Calculated properties

* Ta6W4CuRh (I4/mmm): r²SCAN computed band gap 0.0 eV
* Cs2RbInF6 (Fm-3m, cubic): LDA computed band gap 5.3 eV
* CaMn2As2 (P-3m1, trigonal), +1% biaxial strain parallel to (0001): PBEsol+DMFT (remark: not the ground state) computed band gap 0.0 eV
* RaO2 (C2/m, monoclinic): DD-r2SCANH computed band gap 5.5 eV
* In3B2As4Sb (R3m, rhombohedral), same cell size and shape as Ga3B2As4Sb: LDA computed band gap 0.0 eV
* WMo3SSe7 (P3m1, trigonal), pressure: 1.5 GPa: HSE06+D3(BJ) computed band gap 0.9 eV
* CaLa2HfO6 (R3, rhombohedral): HSE06 computed band gap 6.1 eV
* AuSnBi (P3m1, trigonal): HSE06 computed band gap 0.0 eV
* AsOF (P-1), at 2 GPa: rVV10 computed band gap 3.4 eV
* LaPtCu4 (P-6m2, hexagonal), same cell size and shape as SrPtCu4: r²SCAN computed band gap 0.0 eV
* AgCuZnGeTe4 (I-4), +1.5% biaxial strain in the (001) plane: HSE12s (remark: doubtful) computed band gap 0.5 eV
* Cu2HgTiS4 (I-42m, tetragonal): PBEsol computed band gap 0.3 eV
* chalcopyrite CuGaS2, +0.75% biaxial strain parallel to (001): evGW0@PBEsol computed band gap 1.9 eV [lab value: unstrained CuGaS2 (chalcopyrite, I-42d): band gap = 2.43 eV (direct)]
* CaCu4In (F-43m, cubic): HSE03 computed band gap 0.0 eV
* BaMn2Bi2 (I4/mmm, tetragonal), pressure: 0.5 GPa: HSE06 computed band gap 0.7 eV
* InAlS3 (C2/m, monoclinic): r2SCAN+rVV10 computed band gap 1.8 eV